First-principles data

| formula | symmetry | case | theory | result |
|---|---|---|---|---|
| Mg<sub>3</sub>Y<sub>3</sub>PtPd<sub>2</sub> | P31m, no. 157 | - | hybrid DFT (HSE06) | mean density of states in a window of roughly ±0.4 eV centred on E<sub>F</sub> 0.588 states/eV per atom |
| ZrFe<sub>4</sub>P<sub>2</sub> | P4<sub>2</sub>/mnm, no. 136 | neutral antisite iron on the zirconium sublattice (Fe<sub>Zr</sub>), supercell of 28 atoms | optB88-vdW | mean density of states in a window of roughly ±0.4 eV centred on E<sub>F</sub> 0.942 states/eV per atom; spin polarisation near the Fermi level -16.39 %; M<sub>tot</sub> per cell 28.78 μ_B; largest on-site spin moment 2.936 μ_B |
| Nb<sub>2</sub>Rh<sub>3</sub>Zn | P4/mmm, no. 123 | neutral missing niobium atom (v<sub>Nb</sub>), supercell of 24 atoms | hybrid DFT (HSE06) | mean density of states in a window of roughly ±0.4 eV centred on E<sub>F</sub> 0.494 states/eV per atom |
| TiNb<sub>2</sub>Sb | P4<sub>2</sub>/mmc, no. 131 | indium substitutional on antimony (In<sub>Sb</sub>), site fraction 1/8 | DFT (PBEsol) | mean density of states in a window of roughly ±0.4 eV centred on E<sub>F</sub> 1.125 states/eV per atom |